cubic TaPaK2O6 (Fm-3m) was studied in DFT-r2SCAN, where its modulus of rigidity (G) equals 87 GPa and its elastic modulus (E) equals 224 GPa.
Within DFT-r2SCAN, Ba24Zr3TcO31Cl (P4mm) is found to have a ρ of 5.57 g/cm3, a formation energy ΔE_cp relative to the most competing phases of 82 meV/atom and an atomisation energy per atom of 5.57 eV atom⁻¹.
CsHg (P-1) was studied in r2SCAN+rVV10, where its cell volume per atom equals 46 A^3/atom.
Within DFT-r2SCAN, the (01-12) surface of K7NaSn8O12 (R32) is found to have a surface energy of 0.5 J/m^2.